Calculated properties

r²SCAN predicts that an H atom (of a hydroxyl; nearest O at 1.060 and 1.36 Å; its O has Zn at 1.94 Å (which has 4 O), Zn at 2.10 Å (5 O), In at 2.21 Å (5 O)) at interstitial H (charge -1; as a hydroxyl; nearest metals Zn at 2.1 Å, Zn at 2.3 Å, Ga at 2.3 Å, In at 2.7 Å and In at 3.0 Å) in amorphous In-Ga-Zn oxide (In:Ga:Zn = 2:1:1) (remark: such values missed their lab check, which had only other elements; a learned potential made the glass; it may ionize in a larger cell; metals trap two of the electrons, and in HSE06 such forms are almost never as stable as charge +1) has a ²H quadrupole coupling constant C_Q of 0.095 MHz and an electric field gradient asymmetry parameter of 0.16.
r²SCAN predicts that an H atom (of a hydroxyl; nearest O at 0.964 and 3.07 Å; its O has Ga at 1.87 Å (which has 4 O), In at 2.21 Å (6 O)) at interstitial H (charge +1; as a hydroxyl; nearest metals Ga at 2.4 Å, In at 2.7 Å, Ga at 3.3 Å, Zn at 3.5 Å and Ga at 3.7 Å) in a-InGaZnO$_4$ (low density, 4.75 g/cc) (remark: such values missed their lab check, which had only other elements; a learned potential made the glass) has a ²H quadrupole coupling constant C_Q of 0.307 MHz and an electric field gradient asymmetry parameter of 0.08.